tetragonal PuPt<sub>2</sub>Si<sub>2</sub> [P4/nmm], (100) surface plane, 6.3 Å film / SOGGA (remark: not the ground state) / work function: 4.12 eV